- Ag3Te2 [No. 113]: PBEsol density of states within about 0.2 eV of the Fermi level 0.723 states/eV per atom, shear modulus (Hill average) 10.67 GPa, Young's modulus (Hill average) 30.08 GPa, elastic constant C11 65.01 GPa, elastic constant C12 41.08 GPa, elastic constant C13 55.47 GPa